First-principles data

Within rigid-ion Morse (force field), orthorhombic ordered Sn₀.₅Ge₀.₅O₂ (space group Cmmm) (+2.4% biaxial strain in the (100) plane) is found to have an elastic strain energy of 16.98 meV/atom and a mean biaxial stress (tension positive) of 10.21 GPa.
Within OFR2, tetragonal TiIr (space group P4/mmm) (-2.4% uniaxial strain along [001], other dimensions held) (remark: doubtful) is found to have an elastic strain energy of 10.88 meV/atom.
Within MACE-MPA-0 (machine-learned potential), Sc9Al3N2 (space group P-3m1) (+3% biaxial strain in the (0001) plane) is found to have an elastic strain energy of 19.86 meV/atom and a mean biaxial stress (tension positive) of 5.369 GPa.
Within PET-OMat-S (machine-learned potential), Fe4Ni3 (space group I4/mmm) (-3.6% uniaxial strain along [001], other dimensions held) is found to have an elastic strain energy of 12.04 meV/atom and a σ (uniaxial, tension positive) of -9.017 GPa.
Cu2Al3 (space group P-3m1) (+2.4% uniaxial strain along [1-100]) was studied in EAM (force field), where its elastic strain energy equals 6.416 meV/atom and its σ (uniaxial, tension positive) equals 5.886 GPa.
Within rigid-ion Morse (force field), orthorhombic ordered Ba₀.₅Sr₀.₅ZrO₃ (space group Imm2) (-1% uniaxial strain along [100]) is found to have an elastic strain energy of 1.041 meV/atom and a σ (uniaxial, tension positive) of -2.299 GPa.
tetragonal Zr₃Au₂In (space group P4/mmm) (+1% uniaxial strain along [001]) was studied in PET-MAD-S 1.6 (machine-learned potential), where its elastic strain energy equals 0.383 meV/atom and its σ (uniaxial, tension positive) equals 0.567 GPa.
hexagonal Cu₃Al (space group P6₃/mmc) (-2.25% biaxial strain in the (10-10) plane) was studied in r²SCAN (remark: doubtful), where its elastic strain energy equals 9.953 meV/atom.
Within PET-MAD-S 1.6 (machine-learned potential), monoclinic ZnTa₂O₆ (space group C2) (-1.2% biaxial strain in the (001) plane) is found to have an elastic strain energy of 2.672 meV/atom and a mean biaxial stress (tension positive) of -2.856 GPa.
In5C3N (space group P63mc) (+0.75% biaxial strain in the (10-10) plane) was studied in PET-OMAD-S (machine-learned potential), where its elastic strain energy equals 1.024 meV/atom and its mean biaxial stress (tension positive) equals 1.312 GPa.
Within PET-OMat-S (machine-learned potential), orthorhombic PtAgCuAl (space group Pmmm) (+2.25% shear strain between [010] and [100]) is found to have an elastic strain energy of 1.962 meV/atom and a τ of 1.878 GPa.
Within SCAN+rVV10, rhombohedral LiN₃ (space group R-3m) (+1.12% shear strain between [0001] and [1-100]) is found to have an elastic strain energy of -0.131 meV/atom and a τ of -0.301 GPa.